Calculated properties

At the G0W0 from r²SCAN level, S6O18 [R-3] shows a calculated least direct gap by G0W0 with spin-orbit coupling of 9.74 eV and a calculated excess of the least direct gap over the band gap by G0W0 with spin-orbit coupling of 0.00 eV.